- Sc5B4N2H2 (R-3m): DFT (r2SCAN) calculated density 3.75 g/cm³, energy relative to competing phases 23 meV per atom, cohesion energy 5.78 eV/atom, electronic density of states at the Fermi level N(E$_{F}$) 0.28 per eV per atom
- Ru$_{2}$ScHo$_{2}$Si$_{3}$ (Amm2, No. 38): DFT (r2SCAN) calculated density 7.56 g/cm³, energy relative to competing phases 23 meV per atom, electronic density of states at the Fermi level N(E$_{F}$) 0.37 per eV per atom
- ordered Cs$_{0.75}$Rb$_{0.25}$RaBiTeO$_{6}$ (P$\bar{4}$2m, No. 111): DFT (r2SCAN) calculated density 8.08 g/cm³, energy relative to competing phases 14 meV per atom, cohesion energy 4.12 eV/atom
- Pt$_{29}$Mn$_{11}$ (R$\bar{3}$m, No. 166): DFT (r2SCAN) calculated density 17.37 g/cm³, energy relative to competing phases 55 meV per atom, cohesion energy 5.49 eV/atom, electronic density of states at the Fermi level N(E$_{F}$) 0.68 per eV per atom
- AgCuPd$_{2}$ (P4/mmm, No. 123): DFT (r2SCAN) calculated density 10.89 g/cm³, energy relative to competing phases 14 meV per atom, cohesion energy 3.82 eV/atom, electronic density of states at the Fermi level N(E$_{F}$) 0.45 per eV per atom
- GaNb$_{2}$Si$_{3}$ (C2, No. 5): DFT (r2SCAN) calculated density 6.27 g/cm³, energy relative to competing phases 41 meV per atom, cohesion energy 5.41 eV/atom, electronic density of states at the Fermi level N(E$_{F}$) 0.24 per eV per atom
- W$_{6}$In$_{4}$N$_{9}$ (P$\bar{6}$m2, No. 187): r²SCAN+rVV10 calculated density 11.87 g/cm³, energy relative to competing phases 9 meV per atom, cohesion energy 5.96 eV/atom, electronic density of states at the Fermi level N(E$_{F}$) 0.25 per eV per atom
- Ba5PtAuAl18 (Cm): DFT (r2SCAN) calculated density 4.49 g/cm³, energy relative to competing phases 18 meV per atom, cohesion energy 3.76 eV/atom, electronic density of states at the Fermi level N(E$_{F}$) 0.34 per eV per atom